Computed values

Within HSE06, a vacancy of In beside an adatom of H in free-standing monolayer InSe (remark: such sites, shapes and spins missed their lab check) is found to have a z(H) − z(outer atomic plane), charge state q = +1 of 1.10 Å, a Bader charge on H (q = +1) of -0.04 e, a spin magnetic moment per supercell, charge state 0 of 0.0 μ_B, a H–Se bond length to the nearest neighbor (q = 0) of 1.47 Å, a z(H) − z(outer atomic plane), charge state q = 0 of 1.04 Å and a Bader charge on H (q = 0) of -0.06 e.